Simulation summary

tetragonal Ti2CoCu (P4/mmm); WC; electronic DOS in a window of about ±0.2 eV centered on the Fermi energy: 1.307 states/eV per atom; Fermi velocity averaged over the Fermi surface: 2.434 10⁵ m/s